Calculated properties

hexagonal Ba3Sr2Sb3 (P63/mcm), neutral antimony vacancy (V_{Sb}), 32-atom cell, from the pure elements / MACE-MPA-0 (machine-learned potential) / E_f: 3.16 eV
B19 WIr (Pmma), (001) surface, 9.6 Å film / LDA (VWN) / theoretical energy band gap: 0.00 eV